Simulation summary

[r2SCAN] trigonal Ca2 S3 Th1 [P-3m1, trigonal]: minimum principal-axis plasma energy ħω_p,min = 0.24 eV, fraction of incident solar radiation absorbed by a flat surface = 59 %, visible light transmission (VLT) at 200 nm film thickness = 4 %
[r2SCAN, for the best-conducting or the mean polarisation] PtSbS [Pmn21] (remark: above a zero of ε1 at 1.36 eV that is too damped to count): lowest plasmon resonance energy (max-conductivity or avg. polarization) = 18.78 eV
[HSE06] monoclinic Al1 B1 S3 [Cc, monoclinic]: theoretical bandgap energy = 3.15 eV
[PBEsol] cubic Li3 Sn1 [Fm-3m, cubic]: theoretical bandgap energy = 0.00 eV
[r2SCAN] hexagonal Cd1 Li5 [P-62m, hexagonal]: r2SCAN plasma frequency = 5.99 eV, electrical resistivity of a square nanowire 8 nm wide at 300 K (r2SCAN) = 23.7 μΩ-cm, phonon-limited resistivity at 77 K from the Ziman formula (r2SCAN) = 2.34 μΩ-cm, phonon-limited temperature coefficient of resistivity α (r2SCAN, 300 K) = 0.37 % per K, Drude mean free time of electrons at 300 K from the r2SCAN functional = 9.1 fs, ratio of the resistivity along the least conductive direction to that along the most conductive = 1.27
[r2SCAN+rVV10] tetragonal Bi1 Te4 Y1 [P4/nmm, tetragonal]: fraction of incident solar radiation absorbed by a flat surface = 36 %, plasmonic FOM (−Re ε/Im ε) at 633 nm = 0.32, optical reflectivity at a wavelength of 633 nm = 58 %
[HSE06] hexagonal Mo2 Te6 W1 [P-6m2, hexagonal]: theoretical bandgap energy = 1.30 eV
[r2SCAN] Cs2Nb3ReO12 [R3]: net magnetization = 0.00 μ_B/atom
[RPBE against the same mixture] tetragonal O5 Ti4 [I4/m, tetragonal], compare: mixture: E_RPBE(compound) − E_RPBE(competing-phase mixture) = 51 meV atom⁻¹
[PBE0] monoclinic Be1 F4 O4 P2 [C2, monoclinic]: net magnetization = 0.00 μ_B/atom
[r2SCAN] rhombohedral Ba1 Mg1 O6 Ti2 [R3, rhombohedral]: net magnetization = 0.00 μ_B/atom
[r2SCAN+rVV10] trigonal Ag1 Bi1 Hg1 I6 [P312, trigonal]: V/N = 37.2 Å^3/atom